First-principles data

formula	space group	theory	remark	mean AM spin splitting at the HSE06 level [eV]
MnCl2	Pbcn	a study of an altermagnet's splitting in HSE06 (with r2SCAN+U+rVV10's k-mesh correction)	-	0.057
rhodochrosite (MnCO3)	R-3c	a study of an altermagnet's splitting in HSE06 (with r2SCAN+U's k-mesh correction)	from a coarse k-mesh	0.017